Within r2SCAN meta-GGA, an O atom (bonded to 1 In, 1 Ga and 1 Zn at 1.87 to 2.15 Å) in amorphous InGaZnO4 (cooled at 3 K/ps) (defect-free, quenched sample 3) (remark: such values missed their lab check; a learned potential made the glass) is found to have a quadrupole coupling C_Q of ¹⁷O of 5.33 MHz and a field-gradient asymmetry η of 0.45.